r2SCAN+SOC gives a C-for-B substitution in Mg2Rh5GaB2 (magnesium rhodium gallium boride) (P4/mbm, no. 127) (1 out of 8) a DOS within ~0.4 eV of EF of 0.253 states/eV per atom.
optB88-vdW predicts that a Lu-for-La substitution (site 2 of 2) in La3Pt2Ge4 (lanthanum platinum germanide) (C2/m, no. 12) (16.7% Lu doping) has a DOS within ~0.4 eV of EF of 0.503 states/eV per atom.